We ran r2SCAN on LiAuSn (space group P6₃/mmc) (remark: metallic, and in good metals electrons carry most of the heat) and found that its electronic thermal conductivity from the Wiedemann–Franz law at 300 K is 34 W m-1 K-1, its B/G is 3.98, its P-wave velocity V_P is 3.17 km/s, its transverse sound velocity is 1.38 km/s, its average elastic wave velocity v_m is 1.56 km/s, its Debye characteristic temperature is 173 K and its theoretical minimum κ_L is 0.46 W m-1 K-1.
When CrAs (space group P6₃/mmc) is calculated with r2SCAN (remark: metallic, and in good metals electrons carry most of the heat), the electronic thermal conductivity at 300 K from the Wiedemann–Franz law (PBEsol) is 13 W m-1 K-1, the B/G is 1.53, the P-wave velocity V_P is 5.53 km/s, the transverse sound velocity is 3.27 km/s, the average elastic wave velocity v_m is 3.63 km/s, the Debye characteristic temperature is 422 K and the theoretical minimum κ_L is 1.0 W m-1 K-1.
When Ca₂Al₃ (space group Fdd2) is calculated with r2SCAN (remark: metallic, and in good metals electrons carry most of the heat), the electronic thermal conductivity from the Wiedemann–Franz law at 300 K is 12 W m-1 K-1, the B/G is 1.53, the P-wave velocity V_P is 6.32 km/s, the transverse sound velocity is 3.73 km/s, the average elastic wave velocity v_m is 4.14 km/s, the Debye characteristic temperature is 424 K and the theoretical minimum κ_L is 0.91 W m-1 K-1.
When SrMgAl₄ (space group P6/mmm) is calculated with r2SCAN (remark: metallic, and in good metals electrons carry most of the heat), the electronic thermal conductivity from the Wiedemann–Franz law at 300 K is 45 W m-1 K-1, the B/G is 1.89, the P-wave velocity V_P is 5.51 km/s, the transverse sound velocity is 3.07 km/s, the average elastic wave velocity v_m is 3.42 km/s, the Debye characteristic temperature is 361 K and the theoretical minimum κ_L is 0.81 W m-1 K-1.